Calculated properties

Crystal, Theory, Remark, Result
gas-phase reaction B(iBu)3 → BH(iBu)2 + Me2C=CH2, r²SCAN-D4//PBE0-D3(BJ), not checked against measurements, "reaction enthalpy change, ΔH_rxn (298 K) 113.9 kJ mol⁻¹"
gas-phase reaction MoOBr3 + NH3 → MoOBr2(NH2) + HBr, PBE0-D3(BJ), not checked against measurements, "reaction enthalpy change, ΔH_rxn (298 K) 46.4 kJ mol⁻¹; reaction entropy at 298 K and 1 bar -6 J/(mol K)"
the gas-phase reaction Sc(MeCp)3 → Sc(MeCp)2 + MeCp, r²SCAN-D4//PBE0-D3(BJ), not checked against measurements, molar enthalpy of reaction at 298 K 279.4 kJ mol⁻¹
gas-phase abstraction from TaBr5 by SiCl3 to form TaBr4 and SiBrCl3, CCSD(T)//ωB97X-D3(BJ), the same calculation in ωB97M-V missed its lab check on transition metals' reaction enthalpies; strong spin-orbit coupling is left out, enthalpy change from reactants to products at 298 K -111.7 kJ mol⁻¹
InF3 + AlI3 → InF2I + AlFI2 (gas-phase ligand exchange), PW6B95-D3(BJ)//ωB97X-D3(BJ), not checked against measurements, enthalpy change from reactants to products at 298 K -129.0 kJ mol⁻¹
the gas-phase reaction Al(N(CH3)2)2Cp → Al(N(CH3)2)2 + Cp, r²SCAN-D4//PBE0-D3(BJ), not checked against measurements, molar enthalpy of reaction at 298 K 301.0 kJ mol⁻¹
the gas-phase reaction Si(OMe)3(OtBu) → Si(OH)(OMe)3 + Me2C=CH2, ωB97M(2)//PBE0-D3(BJ), not checked against measurements, "reaction enthalpy change, ΔH_rxn (298 K) 64.8 kJ mol⁻¹"
gas-phase reaction Ti(NHEt)(NMe2)3 → Ti(NH2)(NMe2)3 + C2H4, PBE0-D3(BJ), not checked against measurements, "reaction enthalpy change, ΔH_rxn (298 K) 84.9 kJ mol⁻¹; reaction entropy at 298 K and 1 bar 167 J/(mol K)"